We ran BEEF-vdW on rev-vdW-DF2 geometries on an ordered monolayer of the phosphonic acid C6H6F9O3P (R-PO(OH)2 → RPO3H* + ½ H2, R = 1H,1H,2H,2H-perfluorohexyl) on bare TiN(100) (remark: not checked against measurements; a small difference, which magnifies errors) and found that its differential reaction energy per molecule from 2.80 to 3.20 molecules/nm² (negative = favorable) is -4.7 eV and its differential reaction energy per molecule from 3.20 to 3.74 molecules/nm² (negative = favorable) is -3.6 eV.